Computed values

compound, case, functional, remark, result
bare a-HfO2, "reaction Hf(CH3COO)4* + 4 H* (on O) → Hf vacancy holding 4 H + Hf(CH3COO)4(g) at a top Hf atom (originally bonded to 5 O), 1.19 nm² surface cell", RPBE//r2SCAN+rVV10, not checked against measurements; a state may be metastable; crowded by its periodic images; one patch of a glass that a learned potential made, desorption energy of the etch product -0.28 eV
a-In–Ga–Zn–O with cation ratio In:Ga:Zn = 2:1:1, "O atom (bonded to 3 In and 1 Ga; 2.78 Å from the defect) at an O vacancy (charge +2; the missing O was bonded to 2 In and 2 Zn; nearest metals Zn at 2.2 Å, Zn at 2.4 Å, In at 2.5 Å, In at 2.7 Å and Ga at 2.9 Å)", DFT (r2SCAN), "not checked against measurements; a learned potential made the glass; includes a lasting rearrangement of the glass; without the cell's charged background, about 0.2 eV higher per unit of positive charge; with the core hole its sign may differ", initial-state O 1s binding-energy shift (relative to its element's mean in the defect-free film) 0.22 eV; initial-state O 1s binding-energy shift (relative to the same atom without the defect) 0.38 eV